First-principles data

When Tm2NiSn6 (Cmmm) is calculated with r2SCAN, the a-axis resistivity at 300 K is 12 μΩ-cm, the b-axis resistivity at 300 K is 46 μΩ-cm and the resistivity parallel to c at 300 K is 15 μΩ-cm.
When trinickel phosphide (Cmcm, orthorhombic) is calculated with r2SCAN, the RMS atomic displacement (Ni, a axis, 298 K) is 0.074 Å, the b-axis RMS displacement of Ni at 298 K is 0.069 Å, the u_rms of Ni along c at 298 K is 0.074 Å, the RMS atomic displacement (P, a axis, 298 K) is 0.061 Å, the b-axis RMS displacement of P at 298 K is 0.076 Å and the u_rms of P along c at 298 K is 0.062 Å.
We ran r2SCAN on ZnSnAsP (Cc, monoclinic) (remark: signs depend on the cell's orientation) and found that its optical-phonon contribution to the Pockels tensor element r23 is 0.77 pm/V, its optical-phonon contribution to the Pockels tensor element r13 is -0.83 pm/V, its optical-phonon contribution to the Pockels tensor element r42 is 0.86 pm/V, its optical-phonon contribution to the Pockels tensor element r51 is -0.87 pm/V, its optical-phonon contribution to the Pockels tensor element r11 is 0.26 pm/V and its optical-phonon contribution to the Pockels tensor element r33 is -0.03 pm/V.
When LaYSe3 (Pnma, orthorhombic) (T/K = 600) is calculated with r2SCAN+rVV10, the ω at 50% κph accumulation (100 nm grains) is 59 1/cm and the ω at 90% κph accumulation (100 nm grains) is 133 1/cm.
We ran r2SCAN on MgScInS4 (Imma) (at 300 K) and found that its median mean free path Λ of thermal energy carriers is 140 nm, its κ-weighted median phonon speed is 3.1 km/s and its median τph (heat carriers) is 39 ps.
We ran HSE06 + spin-orbit coupling on hafnium triselenide (P21/m, monoclinic) and found that its intrinsic carrier concentration at 600 K is 4.8e+16 cm^-3 and its intrinsic carrier concentration at 900 K is 1.2e+18 cm^-3.
We ran r2SCAN on bismuth indate (R3c, rhombohedral) and found that its elastic modulus c11 is 171 GPa, its elastic modulus c12 is 109 GPa, its elastic modulus c13 is 40.9 GPa, its elastic modulus c33 is 114 GPa, its elastic modulus c44 is 32.6 GPa and its elastic modulus c14 is 17.1 GPa.
When p-type transport in Ca4GeP4 (P42/nmc, tetragonal) is calculated with r2SCAN + spin-orbit coupling (remark: The undoped crystal's own electrons and holes change the coefficient by 10 μV/K or more up to 10¹⁹ per cm³ at 600 K and up to 10²⁰ at 900 K, and the second set's often at heavier doping and lower temperature too. Those values, of which some even have their sign reversed, hang on the gap, and on giving electrons and holes the same relaxation time. r2SCAN usually makes a gap too narrow. HSE06 gives these bands a gap of 0.79 eV), the Seebeck coefficient at 900 K and a carrier concentration of 1e+18 cm⁻³ is -87 μV K⁻¹, the Seebeck coefficient at 900 K and a carrier concentration of 1e+19 cm⁻³ is 60 μV K⁻¹, the Seebeck coefficient at 900 K and a carrier concentration of 1e+20 cm⁻³ is 304 μV K⁻¹ and the Seebeck coefficient at 900 K and a carrier concentration of 1e+21 cm⁻³ is 143 μV K⁻¹.
When electrons in PtS2 (R-3m) is calculated with HSE06 + spin-orbit coupling, the Seebeck coefficient at 900 K and a carrier concentration of 1e+18 cm⁻³ is -753 μV K⁻¹, the Seebeck coefficient at 900 K and a carrier concentration of 1e+19 cm⁻³ is -555 μV K⁻¹, the Seebeck coefficient at 900 K and a carrier concentration of 1e+20 cm⁻³ is -358 μV K⁻¹ and the Seebeck coefficient at 900 K and a carrier concentration of 1e+21 cm⁻³ is -174 μV K⁻¹.
We ran r2SCAN + spin-orbit coupling on Ca2LaAgSe4 (P2/m, monoclinic) (remark: The undoped crystal's own electrons and holes change the coefficient by 10 μV/K or more up to 10¹⁸ per cm³ at 900 K, and the second set's often at heavier doping and lower temperature too. Those values hang on the gap, and on giving electrons and holes the same relaxation time. r2SCAN usually makes a gap too narrow. HSE06 gives these bands a gap of 1.75 eV) and found that its Seebeck coefficient along the maximum-conductivity direction at zero doping and T = 900 K is -377 μV K⁻¹, its intrinsic Seebeck coefficient along the second most conductive axis at 900 K is -441 μV K⁻¹ and its undoped Seebeck coefficient along the third-best conducting direction at 900 K is 520 μV K⁻¹.
We ran r2SCAN on heazlewoodite-type trinickel diselenide and found that its ħω_ph at 50% of cumulative ρ(77 K) is 17 meV.
We ran r2SCAN on spinel ZnGa2O4 (Fd-3m) and found that its Fröhlich binding energy for holes is 257 meV and its binding energy Eb of the Frohlich electron polaron is 87 meV.
We ran r2SCAN+U and HSE06 on Rb3CrF7 (P4/mbm, tetragonal) and found that its maximum polar LO phonon wavenumber is 685 1/cm.
When AuSnIrSe3 (Cmcm, orthorhombic) is calculated with r2SCAN (remark: has imaginary modes), the min. phonon freq. (imag. as negative) is -14 1/cm and the highest phonon frequency ω_max is 248 1/cm.
When La3AgSnS7 (P63) (at 300 K) is calculated with r2SCAN, the lattice thermal conductivity along the a axis within a single 100 nm grain is 0.94 W/mK, the lattice thermal conductivity along the b axis within a single 100 nm grain is 0.94 W/mK and the lattice contribution to the thermal conductivity along c within one grain of size 100 nm is 1.6 W/mK.
When EuZrS3 (Pnma, orthorhombic) (T/K = 600) is calculated with r2SCAN, the frequency at 50% cumulative lattice thermal conductivity is 48 1/cm and the frequency at 90% cumulative lattice thermal conductivity is 183 1/cm.
We ran HSE06 on SrTa4O11 (P6322, hexagonal) and found that its electronic dielectric constant is 4.41, its n is 2.10, its optical anisotropy Δn is 0.060, its reflectivity below the band gap is 0.126 and its electronic polarizability is 26.7 Å³ per formula unit.
We ran r2SCAN on ordered inverse spinel zinc orthostannate (P4122, tetragonal) (remark: signs depend on the cell's orientation) and found that its r41 (electronic contribution) is 0.00 pm/V.
When Sr2ZnAs2 (Ibam, orthorhombic) is calculated with r2SCAN+rVV10, the vibrational free energy at 50 K is 23 meV atom⁻¹, the vibrational free energy at 100 K is 18 meV atom⁻¹, the vibrational free energy at 200 K is -6 meV atom⁻¹, the vibrational free energy at 298 K is -42 meV atom⁻¹, the vibrational free energy at 600 K is -195 meV atom⁻¹ and the vibrational free energy at 1000 K is -457 meV atom⁻¹.
When C40 WAl2 is calculated with r2SCAN (remark: has imaginary modes; without LO-TO splitting), the ω_max(Γ) is 380 1/cm.
We ran r2SCAN + spin-orbit coupling on Cu3AuS2 (P1, triclinic) (remark: The undoped crystal's own electrons and holes change the coefficient by 10 μV/K or more up to 10¹⁸ per cm³ at 600 K and up to 10¹⁹ at 900 K, and the second set's often at heavier doping and lower temperature too. Those values, of which some even have their sign reversed, hang on the gap, and on giving electrons and holes the same relaxation time. r2SCAN usually makes a gap too narrow. HSE06 gives these bands a gap of 1.12 eV) and found that its σ/τ (undoped, best-conducting axis, 300 K) is 0.00016 ×10¹⁸ per Ω m s, its σ/τ (undoped, best-conducting axis, 600 K) is 0.056 ×10¹⁸ per Ω m s, its σ/τ (undoped, best-conducting axis, 900 K) is 0.51 ×10¹⁸ per Ω m s, its undoped electrical conductivity over relaxation time along the second principal axis at 300 K is 0.00012 ×10¹⁸ per Ω m s, its undoped electrical conductivity over relaxation time along the second principal axis at 600 K is 0.042 ×10¹⁸ per Ω m s and its undoped electrical conductivity over relaxation time along the second principal axis at 900 K is 0.39 ×10¹⁸ per Ω m s.
When CuGa3As2Te2 (P-4m2) is calculated with r2SCAN, the Cu rms displacement ⟨u²⟩^(1/2) per Cartesian component at 0 K is 5.0 pm, the Cu rms displacement ⟨u²⟩^(1/2) per Cartesian component at 300 K is 11.9 pm, the Ga rms displacement ⟨u²⟩^(1/2) per Cartesian component at 0 K is 4.4 pm, the Ga rms displacement ⟨u²⟩^(1/2) per Cartesian component at 300 K is 9.6 pm, the As rms displacement ⟨u²⟩^(1/2) per Cartesian component at 0 K is 4.1 pm and the As rms displacement ⟨u²⟩^(1/2) per Cartesian component at 300 K is 8.8 pm.
When Ba2MgSe3 (Pnma) (at 600 K) is calculated with r2SCAN+rVV10, the median mean free path Λ of thermal energy carriers is 10 nm, the κ-weighted median phonon speed is 1.8 km/s and the median τph (heat carriers) is 5.5 ps.
We ran PBEsol + spin-orbit coupling on titanium diantimonide (I4/mcm, tetragonal) and found that its electron-phonon resistivity at 300 K is 49.0 μΩ-cm.